DFT results

When a Si atom (in C2H7Si; bonded to H and 2 C, and to O of the surface) of the adsorbed product of the step O-SiMe2(NMe2)* → O-SiHMe2* + MeN=CH2 (earlier: SiMe2(NMe2)2 binds at O-H and loses NMe2 as HNMe2) on α-cristobalite SiO2(101) surface with 4.9 single silanol groups per nm² (at a coverage of 0.61/nm²) is calculated with HSE06 ΔSCF on r2SCAN+rVV10 geometries (remark: its lab check passed, but had no case like this; the product may have lower forms), the Si 2p3/2 core-level binding energy (CLBE, from the surface's pre-adsorption vacuum level, aligned to one measured peak) is 106.82 eV and the Si 2p3/2 CLS relative to the substrate component is -1.87 eV. We ran PBEsol ΔSCF on r2SCAN+rVV10 geometries on a surface Si atom (bonded to 3 Si, and to Si of the adsorbate; 0.3 Å below the adsorbate-free surface's top heavy atom) beside reacted SiH4 (split into SiH3 (on Si) and H (on Si)) on clean (100) surface of silicon with p(2×2) ordering of buckled dimers (at a coverage of 0.85/nm²) (remark: its lab check passed, but had no case like this; other products may be lower) and found that its Si 2p3/2 core-level binding energy (CLBE, from the surface's pre-adsorption vacuum level, aligned to one measured peak) is 104.51 eV and its Si 2p3/2 CLS relative to the substrate component is 0.17 eV. We ran RPBE ΔSCF on r2SCAN+rVV10 geometries on a surface Si atom (bonded to 3 Co and 3 Si, and to C of the adsorbate; level with the adsorbate-free surface's top heavy atom; one of 2 alike) beside reacted AlMe3 (split into CH3Al (on Co and Si) and 2 × CH3 (on Si)) on (111)-oriented CoSi2 with a bare surface ending in the atomic planes Si, Co, Si (at a coverage of 0.91/nm²) (remark: its lab check passed, but had no case like this; other products may be lower) and found that its silicon 2p3/2 electron binding energy below the Fermi level after calibration against a single experimental peak is 99.21 eV and its Si 2p3/2 CLS relative to the substrate component is -0.29 eV. When a Si atom (bonded to 2 H and 2 Cl, and to Si of the surface) of intact adsorbed SiH2Cl2 on NiSi(010) (clean surface, Pnma indexing, b = shortest axis) (at a coverage of 0.89/nm²) is calculated with RPBE ΔSCF on r2SCAN+rVV10 geometries (remark: its lab check passed, but had no case like this; the thin slab distorts; the surface is metastable, as it has a lower form; at best metastable, as a reacted form is lower), the silicon 2p3/2 electron binding energy below the Fermi level after calibration against a single experimental peak is 100.59 eV and the Si 2p3/2 CLS relative to the substrate component is 0.91 eV.